| Formula | Symmetry | Case | lab value | Theory | Remark | Result |
|---|---|---|---|---|---|---|
| CaZnO$_2$ | I4$_1$/amd, #141 | - | - | PBE+D3(BJ) | doubtful | hole mass (harmonic mean over directions) 1.193 m_e |
| GeSi3O8 | P-4m2 | - | - | DFT-PBEsol | doubtful | hole mass (harmonic mean over directions) 1.897 m_e |
| InNbO4 | Cmmm | - | - | DFT-r2SCAN | - | hole mass (harmonic mean over directions) 1.942 m_e |
| rock salt PbSe | - | pressure: 1 GPa | PbSe (Fm-3m) at ambient pressure: hole mass 0.34 m_e (300 K) | LDA (VWN) | doubtful: the gap is so narrow that the bands may be inverted | hole mass (harmonic mean over directions) 0.097 m_e |
| SrAl$_2$TiO$_6$ | R32, #155 | pressure: 2.5 GPa | - | PBE+U | - | hole mass (harmonic mean over directions) 1.372 m_e |
| Cu4In3GaO8 | P-3m1 | - | - | DFT-PBEsol | doubtful | hole mass (harmonic mean over directions) 2.721 m_e |
| Rb$_2$AgI$_3$ | P$\bar{3}$m1, #164 | with the lattice vectors of K$_2$AgI$_3$ | - | DFT-PBEsol | doubtful | hole mass (harmonic mean over directions) 1.557 m_e |
| CuInBr$_4$ | P2/m, #10 | - | - | r2SCAN+D4 | doubtful | hole mass (harmonic mean over directions) 2.933 m_e |
| Mg$_5$HgSTe$_2$Se$_3$ | Cm, #8 | - | - | DFT-PBEsol | - | hole mass (harmonic mean over directions) 0.459 m_e |
| B$_6$N$_5$P | R3, #146 | (0001)-plane biaxial strain: -3.6% | - | DFT-PBEsol | - | hole mass (harmonic mean over directions) 0.748 m_e; energy relative to the unstrained cell 53.23 meV/atom; mean in-plane stress, positive in tension -37.04 GPa |
| ScIn$_2$AlO$_6$ | R3, #146 | - | - | BLYP | doubtful | hole mass (harmonic mean over directions) 2.500 m_e |
| CdMg$_5$Te$_6$ | C2, #5 | -1% axial strain in the [010] direction | - | DFT (LDA) | - | hole mass (harmonic mean over directions) 0.416 m_e; energy relative to the unstrained cell 0.523 meV/atom; uniaxial stress, positive in tension -0.657 GPa |